{"formula": "NaPbCrCl₆", "sg": "P-31c, trigonal", "xc": "r²SCAN+U+rVV10", "electron effective mass mn* (density of states) [m_0]": 8.2, "Nc at 300 K [cm^-3]": 5.9e+20, "gap to the next-higher conduction band in the same spin channel [eV]": 0.00, "energy distance to the bottom of the conduction band of opposite spin [eV]": 1.33, "hole effective mass [m_0]": 6.9, "mh* (DOS) [m_0]": 7.5}
{"formula": "yttrium orthoborate", "sg": "Cmcm, orthorhombic", "xc": "r2SCAN", "electron effective mass mn* (density of states) [m_0]": 0.98, "Nc at 300 K [cm^-3]": 2.5e+19, "gap to the next-higher conduction band [eV]": 0.88, "hole effective mass [m_0]": 2.9, "mh* (DOS) [m_0]": 5.7, "effective density of states for holes at T = 300 K [cm^-3]": 3.4e+20}